First-principles data

Formula, Symmetry, Theory, Mean atomic volume [A^3/atom]
CaAl2Te2Se2, "Pnc2, no. 30", r2SCAN, 28.9